Simulation summary

GGA-PBEsol run on NbIn3 in Fm-3m (remark: doubtful: the cell and its end members may not have kept one structure) finished: mixing enthalpy (reference states: Nb and In, both in space group Im-3m) = 506.8 meV atom⁻¹